PBEsol gives monoclinic ordered W0.4Mo0.6(100) (C2/m) (t_film = 12.8 Å) a density of states within about 0.2 eV of the Fermi energy of 0.740 states/eV per atom. PBE predicts that orthorhombic Na3Ag2Cl5 (Immm) (remark: doubtful: it includes the strain energy of another functional's geometry) has a ΔHf of -1.28 eV/atom.